Calculated properties

| crystal | case | method | remark | isotropic hyperfine coupling constant of ⁶⁷Zn [MHz] | b(⁶⁷Zn) (hyperfine convention A∥ = a + 2b) [MHz] |
|---|---|---|---|---|---|
| wurtzite zinc monoxide | substitutional Na on the Zn site complexed with substitutional Ag on the Zn site, charge -1, spin 1/2, about Cs symmetry, nucleus: Zn with 4 O at 1.92 to 1.98 Å, 3.11 Å from the atom with the most spin, mean of 2 alike | PBEsol on HSE06 geometries | sensitive to the k-mesh; the isotropic part lacks core polarization | -2.79 | -0.95 |